Task: estimate the r2SCAN result for O-doped InAlP2 (P4̅m2), 3.12% O_P, 6.8×10²⁰ cm⁻³ (atomically ordered alloy, neutral dopants on a regular lattice, r2SCAN cell of the dopant-free crystal, SOC off) (remark: not checked against measurements).
Answer: calculated mean position of the second-lowest majority-spin-channel impurity band within the gap with respect to the valence-band top 1.95 eV, calculated E_min − E_VBM of the second-lowest majority-spin impurity band in the gap 1.85 eV, calculated upper band edge of the second-lowest majority-spin defect band in the gap, relative to the valence band top 2.10 eV, filling of the second-lowest majority-spin impurity band in the gap 0.0 %, share on O of the second-lowest majority-spin impurity band in the gap 4 % and weight of the second-lowest majority-spin in-gap impurity band on the atoms neighboring O 49 %

Q: What does LAK on r2SCAN geometries give for 3.0×10²¹ cm⁻³ Mn-doped SiC (polytype 4H, P63mc, C-site dopant fraction 6.25%) (neutral periodic dopants at a hexagonal site (4 Si neighbours), undoped r2SCAN lattice, m site symmetry, no spin-orbit) (remark: not checked against measurements; another form is close in energy, and other methods may prefer it)?
A: The calculated mean position of the second-lowest majority-spin-channel impurity band within the gap with respect to the valence-band top is 1.10 eV, the calculated E_min − E_VBM of the second-lowest majority-spin impurity band in the gap is 0.77 eV, the calculated upper band edge of the second-lowest majority-spin defect band in the gap, relative to the valence band top is 1.37 eV, the filling of the second-lowest majority-spin impurity band in the gap is 100 %, the share on Mn of the second-lowest majority-spin impurity band in the gap is 80 % and the weight of the second-lowest majority-spin in-gap impurity band on the atoms neighboring Mn is 6 %.

Q: What does TASK on r2SCAN geometries give for β-phase Ga2O3 (C2/m) at a doping level of 1.6×10²¹ cm⁻³ (Mn substituting for 4.17% of the Ga atoms) (neutral dopant in a periodic supercell, site coordinated by 6 O, undoped r2SCAN lattice parameters, Cs site symmetry, without SOC) (remark: not checked against measurements; another form is close in energy, and other methods may prefer it)?
A: The calculated mean position of the second-lowest majority-spin-channel impurity band within the gap with respect to the valence-band top is 1.72 eV, the calculated E_min − E_VBM of the second-lowest majority-spin impurity band in the gap is 1.65 eV, the calculated upper band edge of the second-lowest majority-spin defect band in the gap, relative to the valence band top is 1.78 eV, the filling of the second-lowest majority-spin impurity band in the gap is 100 %, the share on Mn of the second-lowest majority-spin impurity band in the gap is 57 % and the weight of the second-lowest majority-spin in-gap impurity band on the atoms neighboring Mn is 36 %.

Task: estimate the TASK on r2SCAN+rVV10 geometries result for HfS2 (P-3m1) with 4.17% V substitution for Hf (6.2×10²⁰ cm⁻³) (layered bulk, neutral dopants in a periodic supercell, undoped r2SCAN+rVV10 lattice parameters, without SOC) (remark: not checked against measurements).
Answer: calculated mean position of the second-lowest majority-spin-channel impurity band within the gap with respect to the valence-band top 0.66 eV, calculated E_min − E_VBM of the second-lowest majority-spin impurity band in the gap 0.63 eV, calculated upper band edge of the second-lowest majority-spin defect band in the gap, relative to the valence band top 0.67 eV, filling of the second-lowest majority-spin impurity band in the gap 0.0 %, share on V of the second-lowest majority-spin impurity band in the gap 81 % and weight of the second-lowest majority-spin in-gap impurity band on the atoms neighboring V 10 %

Q: What does LAK on r2SCAN geometries give for O-doped 3C-SiC (F-43m) with 6.25% of the Si sites substituted (3.0×10²¹ cm⁻³) (neutral dopant superlattice, r2SCAN cell parameters of the undoped host, mm2 (C2v) symmetry at the dopant, SOC excluded) (remark: not checked against measurements)?
A: The calculated mean position of the second-lowest majority-spin-channel impurity band within the gap with respect to the valence-band top is 0.64 eV, the calculated E_min − E_VBM of the second-lowest majority-spin impurity band in the gap is 0.50 eV, the calculated upper band edge of the second-lowest majority-spin defect band in the gap, relative to the valence band top is 0.83 eV, the filling of the second-lowest majority-spin impurity band in the gap is 100 %, the share on O of the second-lowest majority-spin impurity band in the gap is 22 % and the weight of the second-lowest majority-spin in-gap impurity band on the atoms neighboring O is 45 %.

Task: estimate the HSE06 on r2SCAN geometries result for molybdenum-doped GeO2 in the rutile (P42/mnm) structure (Mo on 6.25% of Ge sites, 2.2×10²¹ Mo atoms per cm³) (periodic dopants in the neutral charge state, lattice vectors of the r2SCAN-relaxed undoped host, spin-orbit effects omitted) (remark: not checked against measurements).
Answer: calculated mean position of the second-lowest majority-spin-channel impurity band within the gap with respect to the valence-band top 1.99 eV, calculated E_min − E_VBM of the second-lowest majority-spin impurity band in the gap 1.97 eV, calculated upper band edge of the second-lowest majority-spin defect band in the gap, relative to the valence band top 2.07 eV, filling of the second-lowest majority-spin impurity band in the gap 100 %, share on Mo of the second-lowest majority-spin impurity band in the gap 68 % and weight of the second-lowest majority-spin in-gap impurity band on the atoms neighboring Mo 23 %